Simulation summary

MS2 gives the point defect V_Al[0] (site 4 of 4) in Al₆As₅Sb in R3 (48-atom supercell, referenced to the pure elements) (remark: doubtful: it includes the strain energy of another functional's geometry) a defect formation energy of 4.82 eV.

MS-B86bl gives A15 V₃Au a density of states within about 0.4 eV of the Fermi energy of 1.345 states/eV per atom.

SevenNet-0 (machine-learned potential) gives BaCa₂RuFe₂O₉ in P3m1 a volume of 12.5 Å³/atom.

SOGGA predicts that the point defect Ni_Al[0] (6-fold site) in Ni₆ZnAl₈ in R-3 (60-atom supercell, referenced to the pure elements) (remark: doubtful: it includes the strain energy of another functional's geometry) has a defect formation energy of 1.72 eV.

r2SCAN+SOC predicts that the point defect Zn_Al in VNi₂Al in Fm-3m (substituted fraction x = 1/8) has a substitution energy of 0.88 eV.

r2SCAN predicts that an In₃B₂PAs₄(0 1 0) slab in Imm2 (slab thickness = 7.6 Å) has a mean distance to the closest neighbouring atom of 2.294 Å, an extent of the slab's atomic coordinates along the surface normal of 6.707 Å and a minimum nearest-neighbour distance of 2.037 Å.

mBEEF gives a neutral Se-on-Pb antisite (next to 4 S and 2 Te) in Pb8S5SeTe2 in P2/m (32-atom cell) a calculated maximum bandgap in the neighbourhood of the Fermi energy of 0.836 eV and a calculated energy gap between occupied and unoccupied states of 0.836 eV.

MACE-MPA-0 (machine-learned potential) gives ordered Rh₅Si₀.₅Ge₂.₅ in Pm a shear modulus (VRH average) of 70.02 GPa, a Young's modulus (Voigt–Reuss–Hill average) of 187.3 GPa, a highest zone-center phonon frequency of the computed cell of 320.0 cm⁻¹, an alloy formation enthalpy from the Pbam parent compounds Rh₅Si₃ and Rh₅Ge₃ of 5.322 meV/atom, a Poisson's ratio (Voigt–Reuss–Hill average) of 0.338 and an isotropic aggregate VP of 5.254 km s⁻¹.

r2SCAN gives a (010) film of NbW (about 11 Å thick ({100} on the underlying cubic axes), with Mo for the outermost W) a vacuum work function of 3.90 eV.

PET-OMat-S+D3(BJ) (machine-learned potential) gives Cu2In2TeSeS2 in P1 a shear modulus (VRH average) of 20.45 GPa, a Young's modulus (Voigt–Reuss–Hill average) of 55.12 GPa, a highest zone-center phonon frequency of the computed cell of 324.9 cm⁻¹, an alloy formation enthalpy from the P1 parent compounds CuInSeS and CuInTeS of 3.928 meV/atom, a Poisson's ratio (Voigt–Reuss–Hill average) of 0.348 and an isotropic aggregate VP of 3.998 km s⁻¹.

r2SCAN predicts that Hf₂Zr₃TiFeSe₂ in Cm has a mean Hf–neighbor distance (2 nearest neighbors) of 2.628 Å and a mean Ti–neighbor distance (2 nearest neighbors) of 2.806 Å.

LDA gives a free-standing 2D crystal of ordered Hf₀.₅Ti₀.₅S₂ in C2/m (thickness 1 layer) an ionisation energy of 6.22 eV.